Computed values

1. PbBeGeO4 (Cm): DFT (r2SCAN) electrons per atom (filled shells, Ge 4p) 1.0, band centre from the valence band top (filled shells, Ge 4p) -4.23 eV, electrons per atom (filled shells, O 2p) 5.0, band centre from the valence band top (filled shells, O 2p) -2.52 eV
2. Sc2AlSnC (#123): DFT (r2SCAN) theoretical band gap with spin-orbit coupling 0.00 eV
3. Bi2Cu2HfO4S2 (I4/mmm): DFT (r2SCAN) elastic constant (C11) 229 GPa, elastic constant (C12) 120 GPa, elastic constant (C13) 72.2 GPa, elastic constant (C33) 165 GPa, elastic constant (C44) 39.9 GPa, elastic constant (C66) 97.2 GPa
4. TiNbMnRu (#99): DFT (r2SCAN) states at the Fermi level per eV per atom of its element (Ti 3d) 0.19, states at the Fermi level per eV per atom of its element (Nb 4d) 0.22, states at the Fermi level per eV per atom of its element (Mn 3d) 0.23, states at the Fermi level per eV per atom of its element (Ru 4d) 0.16
5. ZrFe4Si2 (#58): DFT (r2SCAN) shear modulus 75.3 GPa, Young's modulus 193 GPa, Poisson ratio 0.28, density 6.55 g/cm³, hydrostatic bulk modulus 148 GPa, universal anisotropy index 0.99 [expt.: ZrFe4Si2 (P42/mnm): density = 6.63 g/cm³]
6. K3Hg11 (Immm): DFT (r2SCAN) reflectance (450 nm) 57 %, reflectance (550 nm) 46 %, reflectance (633 nm) 46 %, reflectance (650 nm) 47 %
7. BaTi6O12 (#2): r²SCAN+U formation energy -3.32 eV/atom
8. CaV3(P2O7)2 (#14): r²SCAN+U field gradient Vzz (Ca) -2.57 ×10²¹ V/m², field gradient's asymmetry (Ca) 0.40, quadrupole coupling size (Ca) 2.53 MHz, highest NQR line (Ca) 0.534 MHz
9. YScIn (#194): DFT (r2SCAN) width of hyperbolic range 0.00 eV, mean interband ε2 from 800 to 2500 nm 24
10. CuCo4InSe8 (#216): DFT (r2SCAN) mean Bader charge (Cu) 0.45 e, mean Bader charge (Co) 0.63 e, mean Bader charge (In) 1.07 e, mean Bader charge (Se) -0.50 e
11. Co4SnSb12 (#204): DFT (r2SCAN) reflectance (450 nm) 63 %, reflectance (550 nm) 61 %, reflectance (633 nm) 59 %, reflectance (650 nm) 59 %
12. Na2MgUS4 (#10): DFT (r2SCAN) hole mass (along b) 0.62 m_e
13. NbTe3 (#63): r²SCAN+rVV10 formation energy -0.38 eV/atom
14. W2O3(PO4)2 (#58): DFT (r2SCAN) formation energy -2.30 eV/atom
15. MgAg2Ga3 (#65): DFT (r2SCAN) resistivity times mean free path along worst axis 9.87 ×10⁻¹⁶ Ω m²
16. W2Rh5Pt5 (#12): DFT (r2SCAN) resistivity times mean free path along worst axis 17.2 ×10⁻¹⁶ Ω m²
17. ZrTaAu (#129): DFT (r2SCAN) bulk modulus 157 GPa
18. HfTi5Ga6 (Immm): DFT (r2SCAN) permittivity at 633 nm (ε1) 2.6, permittivity at 633 nm (ε2) 17
19. MnNi6In (#123): DFT (r2SCAN) (remark: metallic, and in good metals electrons carry most of the heat) bulk over shear modulus 2.13, longitudinal sound speed 5.63 km/s, transverse sound speed 3.03 km/s, mean sound speed 3.38 km/s, Debye temperature 440 K, minimum lattice thermal conductivity 1.2 W/(m K)
20. Fr2NaGdF6 (Fm-3m): r²SCAN+SOC orbital moments (spins along a, Gd) 0.011 μB
21. Sc4AsP2 (#63): DFT (r2SCAN) electrons per atom (filled shells, Sc 3d) 1.9, band centre from the Fermi level (filled shells, Sc 3d) -2.40 eV, electrons per atom (filled shells, As 4s) 1.6, band centre from the Fermi level (filled shells, As 4s) -11.28 eV, electrons per atom (filled shells, As 4p) 4.1, band centre from the Fermi level (filled shells, As 4p) -3.23 eV
22. ZrTiAg (#107): DFT (r2SCAN) formation energy -0.05 eV/atom
23. V5MnRu2 (#139): DFT (r2SCAN) interband ε2 (0.5 eV) 65, interband ε2 (0.75 eV) 42, interband ε2 (1 eV) 39, interband ε2 (1.25 eV) 37, interband ε2 (1.5 eV) 35, interband ε2 (2 eV) 42
24. CrPd15Sb4 (#123): DFT (r2SCAN) states at Fermi level with spin-orbit coupling 0.42 per eV per atom
25. Na3La2YS6 (#12): DFT (r2SCAN) nearest neighbours (Y–S) 2.77 Å, nearest neighbours (La–S) 2.88 Å, nearest neighbours (Na–S) 2.93 Å
26. PdZn3Al12 (#123): DFT (r2SCAN) electrons per atom (filled shells, Pd 4d) 9.3, band centre from the Fermi level (filled shells, Pd 4d) -4.31 eV, electrons per atom (filled shells, Zn 3d) 9.9, band centre from the Fermi level (filled shells, Zn 3d) -7.97 eV, electrons per atom (filled shells, Al 3p) 2.3, band centre from the Fermi level (filled shells, Al 3p) -4.61 eV
27. LiCa2Rh3 (#166): DFT (r2SCAN) absorption of a small sphere in water (400 to 700 nm) 15 μm²/μm³, absorption of a small sphere in water (700 to 1350 nm) 3.0 μm²/μm³
28. K2PbCl4 (potassium tetrachloroplumbate(II)) (#55): r²SCAN+rVV10 energy above hull 14 meV/atom, cohesive energy 3.39 eV/atom, density 3.32 g/cm³, formation energy with spin-orbit coupling -1.890 eV/atom
29. WNiPt14 (#123): DFT (r2SCAN) magnetic moment 0.00 μB/atom
30. VMn2Rh (#123): DFT (r2SCAN) interband ε2 (3 eV) 23, interband ε2 (5 eV) 11
31. La6In2Ge (P-62m): DFT (r2SCAN) electrons per atom (filled shells, La 5d) 2.1, band centre from the Fermi level (filled shells, La 5d) -1.22 eV, electrons per atom (filled shells, La 4f) 0.1, band centre from the Fermi level (filled shells, La 4f) -0.88 eV, electrons per atom (filled shells, In 5s) 1.2, band centre from the Fermi level (filled shells, In 5s) -5.13 eV
32. Zr3Ru2 (#123): DFT (r2SCAN) reflectance (450 nm) 51 %, reflectance (550 nm) 52 %, reflectance (633 nm) 56 %, reflectance (650 nm) 56 %